Calculated properties

Q: What does optB88-vdW//r²SCAN+rVV10 give for (2,4-dimethylpentadienyl)(ethylcyclopentadienyl)ruthenium adsorbed on a full inhibitor layer of acetylacetone (enol) (bound by Hacac → C5H7O2* + ½ H2; 3.4 per nm²) on clean TiN(100) (in-plane cell area 1.78 nm²) (remark: not checked against measurements; its electronic state is in doubt)?
A: The energy change on adsorption of the intact molecule (negative if bound) is -0.76 eV.

Task: estimate the LAK on r²SCAN geometries result for an O atom (neighbours Ga at 1.84 Å (which has 4 O), Zn at 1.92 Å (2 O), Zn at 2.08 Å (5 O), Zn at 2.18 Å (4 O); 3.16 Å from the defect) at an O vacancy holding two H (charge 0; as two H on metals; the missing O was bonded to 1 In and 2 Zn; nearest metals Zn at 2.2 Å, In at 2.2 Å, Zn at 2.4 Å, In at 2.9 Å and Zn at 3.2 Å) in In-Ga-Zn oxide (amorphous, 2:1:3 metal atomic ratio) (remark: such values missed their lab check; a learned potential made the glass).
Answer: C_Q(¹⁷O) 3.21 MHz and EFG asymmetry parameter η 0.24

Task: estimate the rev-vdW-DF2 result for an ordered monolayer of the amine C6H7N (R-NH2 → RNH2*, R = phenyl) on clean Cu2O(111) surface (Γ = 4.84 molecules nm⁻², 3/cell) (remark: a non-stoichiometric surface may be more stable; not every molecule is bonded to the surface; includes a rearrangement of the surface).
Answer: average number of bonds between adsorbate and surface, N_b 0.67 per molecule and avg. bond length, adsorbate N to substrate Cu 1.96 Å

Q: What does RPBE//rev-vdW-DF2 give for the loss of one H atom from adsorbed CHCOH to the Ru(10-11) surface, leaving CCOH* and H*?
A: The activation barrier relative to the adsorbed reactant is 0.70 eV and the transition-state level on the energy profile, with the gas-phase reactant as zero is -2.36 eV.

Q: What does RPBE give for the bcc Mo(110) / P-3m1 Pt2Al3(11-20) junction (bottom-up sequence, lattice matching 11:2 (surface cells), largest strain 0.6%, in-plane rotation of close-packed rows 9° per successive crystal) (remark: the same calculation in r2SCAN missed its lab check; an idealized interface)?
A: The work of adhesion between bottom Mo and top Pt2Al3 is 2.67 J/m^2.

Task: estimate the scalar-relativistic Hartree-Fock result for a two-atom system of uncharged Be and Ar in free space (lowest-energy electronic solution found, head-on encounter, energy as E_CM) (remark: not checked against measurements).
Answer: distance of closest approach r_0 at E = 1 eV 2.300 Å, distance of closest approach r_0 at E = 3 eV 1.686 Å, distance of closest approach r_0 at E = 10 eV 1.282 Å, distance of closest approach r_0 at E = 30 eV 1.005 Å, distance of closest approach r_0 at E = 100 eV 0.700 Å and distance of closest approach r_0 at E = 300 eV 0.4533 Å

Q: What does RPBE at r²SCAN's lattice give for Pt on Si's site next to interstitial H in diamond cubic Si in Fd-3m (charge 0, Cs symmetry, local vibrational mode: the 3rd highest of 3, a bend or wag of H across its bond to Pt)?
A: The harmonic frequency calculated in the 64-atom host supercell with one k-point is 548 cm^-1.

Task: estimate the rev-vdW-DF2 result for Br in place of one Al atom 2.1 Å below the Al/Ni-terminated NiAl(110) surface.
Answer: z(Br) − z(top atoms of clean surface) -1.80 Å, Br displacement from the ideal lattice site 0.33 Å, r(Br–nearest Ni) 2.37 Å, atoms-in-molecules (AIM) charge of bromine -0.45 e and maximum displacement of the host atoms 0.24 Å